Formula & Symmetry & Case & Method & Formation energy [eV/atom] & measured \\
\hline
BaCd2In2 & I4/mmm & - & DFT (PBEsol) & -0.36 & - \\
Nd2Ti2O7 & I4/mmm & - & DFT (r2SCAN) & -3.43 & - \\
trigonal Sn4Cu3Te2I7 & P3m1 & - & HSE06+D3 & -0.34 & - \\
hexagonal GdF3 (gadolinium fluoride) & P6_3/m & - & DFT (r2SCAN) & -4.39 & GdF3 (Pnma): formation enthalpy -404 kcal/mol (298 K) \\
cubic Li2PdGe (lithium palladium germanide) & F-43m & - & DFT (r2SCAN) & -0.55 & - \\
orthorhombic Na2AgSb (sodium silver antimonide) & Cmcm & - & r2SCAN+rVV10 & -0.42 & - \\
pekovite (SrSi2B2O8) & - & spin-restricted & DFT (r2SCAN) & -3.00 & - \\
trigonal ZnLaGeH & P3m1 & - & DFT (r2SCAN) & -0.77 & - \\